compound & space group & functional & result \\
\hline
tetragonal Sr$_{2}$TiRuO$_{6}$ & I4/m & LAK & N(E) within ~0.2 eV of E$_{F}$ 0.216 states/eV per atom; spin polarization near E$_{F}$ -100 %; largest atomic spin magnetic moment 1.488 Bohr magnetons \\
rhombohedral ScIn$_{2}$GaO$_{6}$ & R3 & DFT-LDA & average electron effective mass 0.29 mₑ \\